First-principles data

- Rh₃Ga₄ (space group R3̄m, no. 166), point defect Ir_Rh (14-fold site), on 1 of 12 sublattice sites: PBEsol density of states within about 0.4 eV of the Fermi energy 0.438 states/eV per atom
- CsAgRuCl₆ (space group P312, no. 149): TASK net magnetization 0.22 μB/atom
- HgIn₂PbCl₄ (space group C2/m, no. 12): HSE06 lattice parameter a 14.09 Å, unit-cell edge length b 4.363 Å, lattice constant c 9.212 Å, density 5.002 g cm⁻³, mean nearest-neighbour distance 2.997 Å, angle between the a and c axes of the conventional cell 114.0 °
- Ta2MoVS8 (space group Pmm2), neutral S-on-Ta antisite (site 1 of 2), 24-atom cell, from the pure elements: rVV10 defect formation enthalpy ΔHf 5.36 eV
- wurtzite manganese monoselenide, (101̄0) face, 14.3-Å-thick slab: r²SCAN (remark: not the ground state) E_vac − E_VBM 4.82 eV
- Tl₃SeF (space group P2₁/m, no. 11), (010) face, 8.4-Å-thick slab: r²SCAN mean nearest-neighbour distance 2.661 Å, slab thickness between the outermost nuclei 7.596 Å, minimum atomic pair distance r_min 2.427 Å
- Co2Pt2Ni3 (space group R3m), (11-20) surface, 5.2 Å film: r²SCAN mean nearest-neighbour distance 2.392 Å, slab thickness between the outermost nuclei 4.104 Å, minimum atomic pair distance r_min 2.289 Å
- Mg₂SiGeP₂As₂ (space group C2, no. 5): HSE06 (remark: doubtful: two programs disagree under PBEsol) average electron effective mass 0.36 m_e
- Ga₆NP₅ (space group C222, no. 21), point defect V_P⁰ (site 2 of 3), 24-atom host supercell, chemical potentials taken from the elemental phases: MACE-MPA-0+D3(BJ) (machine-learned potential) defect formation enthalpy ΔHf 2.49 eV
- Ti₂InN (space group R3̄m, no. 166), (112̄0) face, 9.2-Å-thick slab: HSE06 density of states within about 0.2 eV of the Fermi energy 0.387 states/eV per atom
- Ti3S (space group Cmcm), (110) surface, 9.4 Å film: WC (remark: doubtful: it includes the strain energy of another functional's geometry) surface energy γ 2.40 J/m²
- SnInO₄ (space group I4̄m2, no. 119), point defect Pb_Sn, on 1 of 5 sublattice sites: r2SCAN+D3(BJ) density of states within about 0.4 eV of the Fermi energy 1.041 states/eV per atom
- Cd₂Zn₂S₃Te (space group Pm, no. 6), point defect Al_Zn (next to 3 S and 1 Te), on 1 of 8 sublattice sites: r²SCAN lattice parameter a 6.738 Å, unit-cell edge length b 4.136 Å, lattice constant c 7.135 Å, average bond length at the dopant site (4 nearest neighbors) 2.405 Å, relative change in volume per atom 1.238 %
- NiAu₂Sb₆ (space group P3̄1m, no. 162), point defect Xeᵢ⁰, 27-atom host supercell, chemical potentials taken from the elemental phases: PBEsol defect formation enthalpy ΔHf 3.13 eV
- 6H-carborundum, point defect Se_Si (site 3 of 3), on 1 of 24 sublattice sites: LDA (remark: doubtful: it includes the strain energy of another functional's geometry) substitution energy 5.77 eV
- Ca₂RhZn₃ (space group P6₃/mmc, no. 194): PBEsol (remark: without LO-TO splitting) ω_max(Γ) 218 cm⁻¹
- Ca₄InSb (space group P4/mmm, no. 123), (101) face, 8.6-Å-thick slab: r2SCAN+SOC E_vac − E_VBM 2.45 eV
- Ti₂RuAl₃ (space group P6₃/mmc, no. 194), (101̄0) face, 8.8-Å-thick slab: PBEsol density of states within about 0.2 eV of the Fermi energy 1.106 states/eV per atom
- ilmenite-type ZnSiO3 (space group R-3), (11-20) surface, 7.1 Å film: r²SCAN electron affinity (EA) 3.75 eV
- Ca₃YHf₂As₆ (space group C2/m, no. 12), point defect V_Hf⁰, 36-atom host supercell, chemical potentials taken from the elemental phases: rMS-RPBEl (remark: doubtful: it includes the strain energy of another functional's geometry) defect formation enthalpy ΔHf 6.15 eV
- Hf₂ZrC₂N (space group P3̄m1, no. 164), (112̄0) face, 9.8-Å-thick slab: r2SCAN+SOC WF 3.27 eV
- LaScAl₄ (space group F4̄3m, no. 216): MS-B86bl density of states within about 0.4 eV of the Fermi energy 0.596 states/eV per atom
- Ba₃Ge₄ (space group Cmmm, no. 65), point defect Geᵢ⁰, 28-atom supercell, Ba-rich conditions: PET-OMat-S+D3(BJ) (machine-learned potential) defect formation enthalpy ΔHf 1.81 eV
- La₈GeSe₇ (space group I4/mmm, no. 139), point defect S_Se (site 2 of 2), on 1 of 14 sublattice sites: HSE06 substitution energy -0.23 eV